First-principles data

[LAK on r²SCAN geometries] amorphous oxide with a metal composition of In:Ga:Zn = 1:4:1, O atom (bonded to 1 In and 2 Ga; 2.15 Å from the defect) at interstitial H (charge -1; as a hydroxyl; nearest metals Ga at 2.4 Å, Ga at 2.4 Å, Ga at 2.5 Å, In at 2.7 Å and In at 2.9 Å) (remark: such values missed their lab check; a learned potential made the glass; metals trap two of the electrons, and in HSE06 such forms are almost never as stable as charge +1; includes a lasting rearrangement of the glass): electric quadrupole coupling constant C_Q of the O-17 nucleus = 5.80 MHz
[LAK on r²SCAN geometries] a-InGaZnO₄ obtained at a quenching rate of 270 K ps⁻¹, O atom (bonded to 1 In and 2 Ga at 1.86 to 2.12 Å), no defects, quench #6 (remark: such values missed their lab check; a learned potential made the glass): electric quadrupole coupling constant C_Q of the O-17 nucleus = 5.15 MHz